First-principles data

Within HSE06 ΔSCF on r2SCAN+rVV10 geometries, an O atom (bonded to H and C; donating an H bond to O) of intact adsorbed acetylacetone (enol) on fluorinated monoclinic HfO2(001), with 7.6 bridging F per nm² (coverage 0.95 per nm²) (remark: its lab check passed, but had no case like this; one of several forms of this termination; the surface is metastable, as it has a lower form) is found to have a BE(O 1s) relative to E$_{vac}$ of the surface prior to adsorption (single-line experimental calibration) of 539.64 eV and an O 1s CLS relative to the substrate component of 3.16 eV.

Within RPBE ΔSCF on r2SCAN+rVV10 geometries, a surface O atom (bonded to 3 Ru, and to Si of the adsorbate; 0.1 Å above the adsorbate-free surface's top heavy atom) beside intact adsorbed SiI4 on Ru(0001), with a quarter layer of O in hcp hollows (2×2) (coverage 0.99 per nm²) (remark: its lab check passed, but had no case like this; at best metastable, as a reacted form is lower) is found to have an O 1s core-level binding energy (CLBE, Fermi-level reference, aligned to one measured peak) of 531.36 eV.

Within r2SCAN ΔSCF on r2SCAN+rVV10 geometries, an O atom (in C4H10O2P; bonded to P, and to W of the surface; accepting an H bond from O) of reacted BuPO3H2 (split into C4H10O2P (on W) and OH (on W)) on adsorbate-free W(110) (coverage 0.67 per nm²) (remark: its lab check passed, but had no case like this; other products may be lower) is found to have an O 1s core-level binding energy (CLBE, Fermi-level reference, aligned to one measured peak) of 530.93 eV.

An O atom (in a molecule with no bond to the surface; bonded to H and C; accepting an H bond from O, donating an H bond to O) of intact adsorbed 2,2,6,6-tetramethyl-3,5-heptanedione (enol) on hydroxyl-covered (0001) face of alpha-Al$_2$O$_3$ bearing 15.3 bridged OH groups per square nanometre (coverage 0.73 per nm²) was studied in r2SCAN ΔSCF on r2SCAN+rVV10 geometries (remark: its lab check passed, but had no case like this), where its BE(O 1s) relative to E$_{vac}$ of the surface prior to adsorption (single-line experimental calibration) equals 538.10 eV, its O 1s CLS relative to the substrate component equals 3.86 eV, its O 1s initial-state shift vs. the substrate line equals 3.40 eV and its relaxation contribution to the O 1s chemical shift with respect to the substrate peak equals 0.46 eV.

Within HSE06 ΔSCF on r2SCAN+rVV10 geometries, an O atom (in C2H3O2; bonded to C, and to Zn of the surface; one of 2 alike) of reacted acetic acid (split into C2H3O2 (on Zn) and H (on O)) on bare wurtzite ZnO(10-10) (coverage 0.75 per nm²) (remark: other products may be lower) is found to have a BE(O 1s) relative to E$_{vac}$ of the surface prior to adsorption (single-line experimental calibration) of 536.96 eV and an O 1s CLS relative to the substrate component of 1.58 eV.

An O atom (in Cl2HOV; bonded to H and V; donating an H bond to O) of the adsorbed product of the step O-VCl3* + H2O → O-VCl2(OH)* + HCl (earlier: VCl4 binds at O-H and loses Cl as HCl) on α-cristobalite SiO$_2$(101) surface with 4.9 single silanol groups per nm² (coverage 0.61 per nm²) was studied in PBEsol ΔSCF on r2SCAN+rVV10 geometries (remark: its lab check passed, but had no case like this; the product may have lower forms), where its BE(O 1s) relative to E$_{vac}$ of the surface prior to adsorption (single-line experimental calibration) equals 537.47 eV and its O 1s CLS relative to the substrate component equals -0.47 eV.

An O atom (bonded to N, and to Ta of the surface) of intact adsorbed NO on bare cubic TaN(100), distorted (coverage 0.65 per nm²) was studied in RPBE ΔSCF on r2SCAN+rVV10 geometries (remark: its lab check passed, but had no case like this; the thin slab distorts; the surface is metastable, as it has a lower form; the slab is probably too thin, so it may be 0.4 eV off; a bond of the surface opens), where its O 1s core-level binding energy (CLBE, Fermi-level reference, aligned to one measured peak) equals 531.86 eV.

Within LAK ΔSCF on r2SCAN geometries, an O atom (bonded to 2 Si at 1.62 Å with an angle of 126°; 3.4 Å from the defect's centre; 4.2 Å into the amorphous SiO2 from the electrode's outer plane) at interstitial F (1.7 Å into the amorphous SiO2 from the electrode's outer plane) in a stack of a-SiO$_2$ between two Mo(110) contacts (1.8 extra O/nm²) (remark: atoms' shifts narrowly missed their lab check; one small model of the interface; the stack has a lower, rebuilt form; the oxide's binding energies are probably too high) is found to have an O 1s XPS peak position in binding energy (E$_F$ = 0, calibrated to one measured peak) of 532.48 eV.

A surface O atom (bonded to Zr, and to Zr of the adsorbate; accepting an H bond from O; 0.4 Å above the adsorbate-free surface's top heavy atom) beside the adsorbed product of the step O-Zr(C5H5)(NMe2)2* → O-ZrH(C5H5)(NMe2)* + MeN=CH2 (earlier: ZrCp(NMe2)3 binds at O-H and loses NMe2 as HNMe2) on hydroxyl-covered monoclinic ZrO$_2$($\bar{1}$11) with a bridging OH density of 4.5 × 10¹⁴ cm⁻² (coverage 0.75 per nm²) was studied in PBEsol ΔSCF on r2SCAN+rVV10 geometries (remark: its lab check passed, but had no case like this; the product may have lower forms), where its BE(O 1s) relative to E$_{vac}$ of the surface prior to adsorption (single-line experimental calibration) equals 534.44 eV and its O 1s CLS relative to the substrate component equals -0.39 eV.

A surface O atom (bonded to H and Si, and to Zr of the adsorbate; donating an H bond to O; 0.1 Å above the adsorbate-free surface's top heavy atom) beside intact adsorbed Zr(NMe2)4 on 4H-SiC(0001) with each outermost Si capped by one OH (coverage 1.02 per nm²) was studied in PBEsol ΔSCF on r2SCAN+rVV10 geometries (remark: its lab check passed, but had no case like this; an idealized termination; at best metastable, as a reacted form is lower), where its BE(O 1s) relative to E$_{vac}$ of the surface prior to adsorption (single-line experimental calibration) equals 536.73 eV.

An O atom (in C4MoO4; bonded to C) of reacted Mo(CO)6 (split into C4MoO4 (on Ti), C (on Ti), O (on Ti) and CO (on Ti)) on bare Ti(0001) (coverage 0.84 per nm²) was studied in r2SCAN ΔSCF on r2SCAN+rVV10 geometries (remark: its lab check passed, but had no case like this; other products may be lower; a charge-transfer final state, so the main line may lie higher), where its O 1s core-level binding energy (CLBE, Fermi-level reference, aligned to one measured peak) equals 532.01 eV.

Within PBEsol ΔSCF on r2SCAN+rVV10 geometries, an O atom (in OH; bonded to H, and to 2 Pt of the surface; donating an H bond to O) of reacted H2O2 (split into 2 × OH (on Pt)) on adsorbate-free Pt(111) (coverage 0.94 per nm²) (remark: other products may be lower) is found to have an O 1s core-level binding energy (CLBE, Fermi-level reference, aligned to one measured peak) of 530.07 eV.

A surface O atom (bonded to H and 2 Ti; 1.3 Å below the adsorbate-free surface's top heavy atom) beside intact adsorbed Si(nPr)(OMe)3 on hydroxylated anatase TiO$_2$ (001) facet with 4.7 singly coordinated OH groups per nm² (coverage 0.78 per nm²) was studied in PBEsol ΔSCF on r2SCAN+rVV10 geometries (remark: its lab check passed, but had no case like this; the real surface's full reconstruction is left out), where its BE(O 1s) relative to E$_{vac}$ of the surface prior to adsorption (single-line experimental calibration) equals 536.98 eV and its O 1s CLS relative to the substrate component equals 1.29 eV.

A surface O atom (bonded to H and Si, and to Ti of the adsorbate; level with the adsorbate-free surface's top heavy atom) beside intact adsorbed Ti(OMe)4 on Si(100)-(2×1), with one OH and one H on each dimer, and every OH on the same side of the row (coverage 0.85 per nm²) was studied in HSE06 ΔSCF on r2SCAN+rVV10 geometries (remark: its lab check passed, but had no case like this; the surface is metastable, as it has a lower form; at best metastable, as a reacted form is lower), where its BE(O 1s) relative to E$_{vac}$ of the surface prior to adsorption (single-line experimental calibration) equals 536.91 eV.

An O atom (bonded to 2 Si and Ti of the surface) of reacted W(CO)6 (split into C6O5W (on Si and Ti) and O (on Si and Ti)) on bare C54-phase TiSi$_2$(001) (coverage 0.64 per nm²) was studied in RPBE ΔSCF on r2SCAN+rVV10 geometries (remark: its lab check passed, but had no case like this; the thin slab distorts; the surface is metastable, as it has a lower form; other products may be lower), where its O 1s core-level binding energy (CLBE, Fermi-level reference, aligned to one measured peak) equals 531.22 eV.

An O atom (in C5H7O2; bonded to C, and to Ga of the surface; accepting an H bond from O) of reacted acetylacetone (enol) (split into C5H7O2 (on Ga) and H (on O)) on β-phase Ga$_2$O$_3$ (010) facet with a hydroxyl layer of 5.8 terminally bound and 5.8 bridge-bonded OH per nm² (coverage 0.73 per nm²) was studied in r2SCAN ΔSCF on r2SCAN+rVV10 geometries (remark: its lab check passed, but had no case like this; other products may be lower), where its BE(O 1s) relative to E$_{vac}$ of the surface prior to adsorption (single-line experimental calibration) equals 536.61 eV, its O 1s CLS relative to the substrate component equals 0.87 eV, its O 1s initial-state shift vs. the substrate line equals 0.39 eV and its relaxation contribution to the O 1s chemical shift with respect to the substrate peak equals 0.48 eV.